Computed values

* Sn2GeSi in Cm: LDA (remark: doubtful: it includes the strain energy of another functional's geometry) formation energy 0.16 eV/atom
* ordered Ba0.5Sr0.5ZrO3 in Pmn2_1: GGA-PBE formation energy -3.29 eV/atom
* W2S3Se in R3m, Sb substituting for S (site 1 of 3), 1 in 12: LDA calculated widest gap near the Fermi level 0.634 eV, calculated gap between filled and empty levels 0.000 eV
* AgAuCuSn in P3m1: PBE+D3 density of states within about 0.2 eV of the Fermi level 0.378 states/eV per atom, mean Fermi velocity 9.305 10⁵ m/s